Simulation summary

| crystal | space group | case | theory | remark | result |
|---|---|---|---|---|---|
| decomposition of chemisorbed or physisorbed SiCl2F to surface-bound SiCl2 and F on Co/Si-terminated CoSi(100) | - | - | r2SCAN+rVV10//rev-vdW-DF2 | not checked against measurements; the slab's lower magnetic state isn't used | reaction energy (each species adsorbed separately) 0.36 eV |
| gas-phase reaction GeCl3(O2CH) → GeCl3 + O2CH | - | - | r2SCAN-D4//PBE0-D3(BJ) | not checked against measurements | bond dissociation enthalpy at 298 K 320.9 kJ/mol |
| Mo ad-cluster of 4 atoms on Cu(111) | - | unreacted adsorbed state | r2SCAN+rVV10 | this method missed its lab check | energy of the heaped or upright form less the flat-lying form 1.31 eV |
| cubic indium phosphide | F-43m | indium-site vacancy (V_In), charge -1, spin 1, about C2v symmetry, nucleus: In with 4 P at 2.53 to 2.59 Å, 4.86 Å from the atom with the most spin, mean of 4 alike | HSE06 | a lower, rearranged state exists; the ground state is unsure; the isotropic part lacks core polarization | isotropic ¹¹⁵In hyperfine coupling a 13.5 MHz; axial ¹¹⁵In hyperfine coupling b (A∥ = a + 2b) 1.84 MHz |
| amorphous InGaZnO4 | - | H atom (neighbours Ga at 1.63 Å (which has 3 O), Zn at 1.84 Å (4 O); nearest O at 2.60 and 2.67 Å) at an O vacancy holding one H (charge +1; as H on metal; the missing O was bonded to 1 In, 1 Ga and 1 Zn; nearest metals Zn at 2.0 Å, Ga at 2.0 Å, In at 2.5 Å, Ga at 2.7 Å and Ga at 3.1 Å) | HSE06 on r2SCAN geometries | such values missed their lab check, which had only other elements; a learned potential made the glass | quadrupole coupling C_Q of ²H 0.058 MHz; field-gradient asymmetry η 0.48 |
| barium-doped Hf0.5Zr0.5O2, monoclinic P21/c polymorph, 3.12% cation-site substitution, 1.56% of O sites vacant as compensation | - | Zr16Hf15BaO63 SQS supercell, one configuration, matched to the polar phase's (001) plane at 0% biaxial strain, own lowest-energy orientation | r2SCAN+rVV10 | - | effective coordination number of Ba 5.8; mean bond length of Ba 2.552 Å; effective coordination number of Hf 6.6; mean bond length of Hf 2.124 Å; effective coordination number of Zr 6.6; mean bond length of Zr 2.138 Å |
| ditantalum nitride (Ta2N) | P-3m1 | randomly distributed substitutional S on N sites, 3.0 defects per 100 lattice sites, i.e. 9% of the N sublattice | PBEsol | - | shortest distance from S to the nearest S 2.80 Å; shortest distance from S to the nearest N 3.05 Å; shortest distance from S to the nearest Ta 2.31 Å; shortest distance from N to the nearest N 3.02 Å; shortest distance from N to the nearest Ta 2.11 Å; shortest distance from Ta to the nearest Ta 2.65 Å |
| Si–O bond cleavage in SiF3-OSi(OH)3 (a cluster model of SiO2) by H3PO4 in aqueous solution | - | associative attack at 1 molar etchant, with 3 more water molecules included explicitly | PBE0-D3(BJ)/SMD//B3LYP-D4 | this method missed its lab check; in ωB97M-V/SMD it lies below a neighboring minimum, so is no barrier from that side | Gibbs energy of the third transition state relative to the separated reactants (H transfer, 25 °C) 20.1 kJ/mol |
| amorphous In-Ga-Zn oxide (In:Ga:Zn = 2:3:1) | - | metal with a share of the trapped electrons at interstitial H (charge -1; with two electrons trapped on metals) | LAK on r2SCAN geometries | such values missed their lab check; a learned potential made the glass; some sites may ionize in a larger cell; some sites include a lasting rearrangement of the glass; most sites are probably less stable than at charge +1 | size of the quadrupole coupling C_Q of ⁷¹Ga (mean over 7 sites where that is Ga) 23.6 MHz; size of the quadrupole coupling C_Q of ⁷¹Ga (lowest of 7 sites where that is Ga) 14.5 MHz; size of the quadrupole coupling C_Q of ⁷¹Ga (highest of 7 sites where that is Ga) 39.2 MHz; scatter (1σ) of the size of the quadrupole coupling C_Q of ⁷¹Ga (over 7 sites where that is Ga) 8.6 MHz |
| TaC | Fm-3m | cleavage on the (100) plane, cut between atomic planes 2.23 Å apart, with Ta and C outermost on both sides | r²SCAN | - | rigid separation energy (at a rigid opening of 0.15 Å) 0.211 J/m²; rigid separation energy (at a rigid opening of 0.3 Å) 0.683 J/m²; rigid separation energy (at a rigid opening of 0.39 Å) 1.012 J/m²; rigid separation energy (at a rigid opening of 0.45 Å) 1.232 J/m²; rigid separation energy (at a rigid opening of 0.6 Å) 1.758 J/m²; rigid separation energy (at a rigid opening of 0.8 Å) 2.365 J/m² |
| solid Ti(C9H7)(NMe2)Cl2 (C9H7 has SMILES c1cc[c-]2cccc2c1) | - | molecular solid, space group P212121, 4 formula units in the primitive cell | rev-vdW-DF2 | this method missed its lab check on differences between like compounds; this functional's sublimation energies depend on the pseudopotentials | static sublimation energy (no vibrations) 119.0 kJ/mol; sublimation enthalpy at 298 K (estimated as the static energy minus 2RT) 114.0 kJ/mol; energy to separate the crystal into unrelaxed molecules 121.8 kJ/mol; energy change of a free molecule on relaxing from its shape in the crystal -2.8 kJ/mol |
| diamond cubic Si | Fd-3m | Sn on Si's site next to interstitial C, charge 0, atom: C with 3 Si at 1.74 to 1.79 Å, part of the defect | PBEsol ΔSCF on r2SCAN geometries | such values missed their lab check; one k-point can split like atoms by about 0.3 eV | core-level C 1s binding-energy shift (relative to C on Si's site at charge 0) -2.36 eV |